Simulation summary

SiC (P3m1), nickel at the silicon position (site 5 of 5), 1-in-35 replacement by MACE-MPA-0 (machine-learned potential) -> energy of substitution 3.0 eV
CuSe (Cmcm), Br substituting for Se (4-fold site), 1 in 18 by PBEsol -> energy of substitution 0.1 eV
K2MgCl2I2 (I4/mmm), sulfur at the chlorine position, 1-in-10 replacement by r²SCAN+rVV10 (remark: doubtful: it includes the strain energy of another functional's geometry) -> energy of substitution 2.8 eV
Ga3AlP2As2 (Amm2), antimony at the arsenic position, 1-in-8 replacement by vdW-DF-cx (remark: doubtful: it includes the strain energy of another functional's geometry) -> energy of substitution 0.8 eV
SrHfO3 (Cmcm), yttrium at the strontium position (8-fold site), 1-in-8 replacement by r2SCAN -> energy of substitution 1.7 eV
Sc2C (P-3m1), vanadium at the scandium position, 1-in-18 replacement by rev-vdW-DF2 (remark: doubtful: it includes the strain energy of another functional's geometry) -> energy of substitution 0.7 eV
Zr4NiSn (P4/mcc), Cd substituting for Sn, 1 in 4 by HSE06 -> energy of substitution 1.5 eV
rocksalt ScS, gallium at the scandium position, 1-in-16 replacement by HSE06 -> energy of substitution 3.0 eV
Hf2Nb2VC5 (R3m), W substituting for V, 1 in 4 by SCAN+rVV10 (remark: doubtful: it includes the strain energy of another functional's geometry) -> energy of substitution 1.0 eV
ZrTe5 (Cmcm), cobalt at the zirconium position, 1-in-6 replacement by rVV10 (remark: doubtful) -> energy of substitution 4.4 eV
BH3S (Pmc21), selenium at the sulfur position, 1-in-12 replacement by rVV10 (remark: doubtful: the cell isn't fully relaxed) -> energy of substitution 0.8 eV
B5N4P (I-4), carbon at the nitrogen position, 1-in-16 replacement by HSE06 (remark: doubtful: it includes the strain energy of another functional's geometry) -> energy of substitution 3.6 eV